According to optB88-vdW, Pt2Te2Se3S5 (space group No. 1) (remark: doubtful: it includes the strain energy of another functional's geometry) has a mixing energy relative to PtTeSe4 and PtTeS4 in the C2/m structure of 0.359 meV per atom.